DFT results

- amorphous In-Zn oxide (In:Zn = 2:1), 24 Zn atoms, defect-free, quenched sample 7: r²SCAN (remark: not checked against measurements; a learned potential made the glass) mean initial-state ΔE_B(Zn 1s) for the 15 sites with Zn–O coordination number 4 (zero at the mean of all Zn sites) 0.01 eV, mean initial-state ΔE_B(Zn 1s) for the 9 sites with Zn–O coordination number 5 (zero at the mean of all Zn sites) -0.02 eV